Calculated properties

Ca3Ag8Ga (space group Cm), neutral calcium vacancy (V_{Ca}) (next to 12 Ag, 3 Ca and 1 Ga), 36-atom supercell, referenced to the pure elements by LDA (remark: doubtful: it includes the strain energy of another functional's geometry) => E_form 2.0 eV
Ba2NiAuAs2 (space group P-6m2), neutral nickel vacancy (V_{Ni}), 24-atom supercell, referenced to the pure elements by r²SCAN => E_form -0.4 eV
Fr4AuCl3 (space group Cmmm), neutral gold self-interstitial (Au_{i}), 32-atom supercell, referenced to the pure elements by r²SCAN+rVV10 (remark: doubtful: it includes the strain energy of another functional's geometry) => E_form 1.4 eV
TiSnPt2Se8 (space group P3m1), neutral Sn-on-Pt antisite (site 1 of 2), 36-atom cell, from the pure elements by r²SCAN (remark: doubtful: it includes the strain energy of another functional's geometry) => E_form 0.1 eV
Li3BiO4 (space group P2/c), neutral oxygen vacancy (V_{O}) (5-fold site), 32-atom supercell, referenced to the pure elements by MACE-MPA-0 (machine-learned potential) => E_form 2.0 eV
GaAl3As3Sb (space group P3m1), neutral antisite aluminum on the antimony sublattice (Al_{Sb}), 32-atom supercell, referenced to the pure elements by r²SCAN+D4 (remark: doubtful) => E_form 2.1 eV
BaOsTeO6 (space group P312), neutral neon in an interstitial position (Ne_{i}), 27-atom supercell, referenced to the pure elements by SevenNet-0 (machine-learned potential) => E_form 0.8 eV
Sc3Te4 (space group Pbam), neutral tellurium self-interstitial (Te_{i}), 28-atom supercell, Sc-rich conditions by LDA (remark: doubtful: it includes the strain energy of another functional's geometry) => E_form 3.5 eV
La3AgAl3Ge2 (space group P31m), neutral Al vacancy, 27-atom cell, from the pure elements by LDA (remark: doubtful: it includes the strain energy of another functional's geometry) => E_form 1.3 eV
In7AlP4As4 (space group Pm), neutral indium vacancy (V_{In}) (site 7 of 7), 32-atom supercell, referenced to the pure elements by HSE (remark: doubtful: it includes the strain energy of another functional's geometry) => E_form 4.5 eV
Ti5InBi2 (space group C2/c), neutral antisite indium on the bismuth sublattice (In_{Bi}), 32-atom supercell, referenced to the pure elements by LDA (remark: doubtful: it includes the strain energy of another functional's geometry) => E_form 0.3 eV
Fe3Ni20B6 (space group Fm-3m), neutral nickel vacancy (V_{Ni}) (3-fold site), 29-atom supercell, referenced to the pure elements by r²SCAN-L (remark: doubtful: it includes the strain energy of another functional's geometry) => E_form 1.6 eV
In6AlAs4Sb3 (space group R3m), neutral indium vacancy (V_{In}) (site 1 of 6), 42-atom supercell, referenced to the pure elements by r²SCAN+D3(BJ)-ATM (remark: doubtful: it includes the strain energy of another functional's geometry) => E_form 2.6 eV
Hf6Fe5Ni (space group Immm), neutral iron vacancy (V_{Fe}) (site 2 of 3), 24-atom supercell, referenced to the pure elements by AM05 (remark: doubtful: it includes the strain energy of another functional's geometry) => E_form 1.3 eV
RbKAgP (space group Amm2), neutral silver vacancy (V_{Ag}), 32-atom supercell, referenced to the pure elements by PET-OMAD-S (machine-learned potential) => E_form 1.3 eV
La3Pt3Ge (space group P-1), neutral germanium vacancy (V_{Ge}), 28-atom supercell, referenced to the pure elements by SevenNet-0 (machine-learned potential) => E_form 1.3 eV
Au3InGaSn (space group P21/m), neutral tin vacancy (V_{Sn}), 24-atom supercell, referenced to the pure elements by OFR2 (remark: doubtful: it includes the strain energy of another functional's geometry) => E_form 1.0 eV
NiIn5 (space group I4/mcm), neutral indium vacancy (V_{In}) (10-fold site), 24-atom supercell, In-rich conditions by PET-OMat-S (machine-learned potential) => E_form 0.1 eV
Ba3InSe4Cl (space group I4/mcm), neutral chlorine vacancy (V_{Cl}), 36-atom supercell, referenced to the pure elements by r²SCAN+rVV10 (remark: doubtful) => E_form 4.7 eV
Cs2TlTiCl6 (space group R-3), neutral Cs vacancy, 30-atom cell, from the pure elements by GGA-PBEsol => E_form 2.6 eV
Zn2SSe (space group Pmm2), neutral lithium in an interstitial position (Li_{i}), 24-atom supercell, referenced to the pure elements by HSE (remark: doubtful: it includes the strain energy of another functional's geometry) => E_form 1.5 eV
Zr4SnC2Sb (space group P-6m2), neutral H interstitial, 32-atom cell, from the pure elements by GGA-PBEsol => E_form 0.2 eV
In2GaAl3P6 (space group Pm), neutral phosphorus vacancy (V_{P}) (next to 3 Al and 1 Ga), 24-atom supercell, referenced to the pure elements by mBEEF (remark: doubtful: it includes the strain energy of another functional's geometry) => E_form 4.5 eV
Ag12Zn3Ga (space group P4/mmm), neutral silver vacancy (V_{Ag}) (site 4 of 5), 32-atom supercell, referenced to the pure elements by AM05 (remark: doubtful: it includes the strain energy of another functional's geometry) => E_form 0.9 eV